Computed values

ZnPtTi4 [P4/mmm, no. 123] was studied in HSE06 (remark: doubtful: it includes the strain energy of another functional's geometry), where its E_f equals -0.48 eV per atom. Within r²SCAN, NiPdCo6 [P3m1, no. 156] is found to have an E_f of 0.05 eV per atom. Within BLYP, FeSrO6I [P312, no. 149] (remark: not the ground state; doubtful: it includes the strain energy of another functional's geometry) is found to have an E_f of -1.04 eV per atom. Within LDA, In8Ag [I4/mmm, no. 139] (remark: doubtful: it includes the strain energy of another functional's geometry) is found to have an E_f of 0.03 eV per atom. Within r²SCAN+rVV10, ZnPtRhTi [I-4m2, no. 119] (remark: doubtful: it includes the strain energy of another functional's geometry) is found to have an E_f of -0.88 eV per atom. Pd2Co3Fe2 [C2/m, no. 12] was studied in PET-OMat-S (machine-learned potential), where its E_f equals 0.04 eV per atom. CaC6 [R-3m, no. 166] was studied in PET-MAD-S 1.6 (machine-learned potential), where its E_f equals -0.15 eV per atom. Within vdW-DF2, Zr2NbTe6 [C2/m] is found to have an E_f of -0.67 eV per atom. A 2D form of Sn3TaS8 [C2/m, no. 12] (1 layer thick) was studied in r²SCAN+D3(BJ), where its E_f equals -0.66 eV per atom. Within HSE06, Na2H4InO4Cl [P4/nmm, no. 129] is found to have an E_f of -1.41 eV per atom. Within AM05, InI2 [Pnna] (remark: doubtful: it includes the strain energy of another functional's geometry) is found to have an E_f of -0.66 eV per atom. Within GGA-PBEsol, FeCo3Pt [P21/m] is found to have an E_f of -0.03 eV per atom.